crystal; case; theory; remark; ¹³⁹La isotropic hyperfine coupling constant [MHz]; anisotropic ¹³⁹La hyperfine coupling constant b (A∥ = a + 2b) [MHz]
A-La2O3; O_i–Si_La complex, charge +2, spin 1/2, about Cs symmetry, nucleus: La with 7 O at 2.33 to 2.69 Å, 3.55 Å from the atom with the most spin; HSE; the isotropic part lacks core polarization; 23.6; 10.9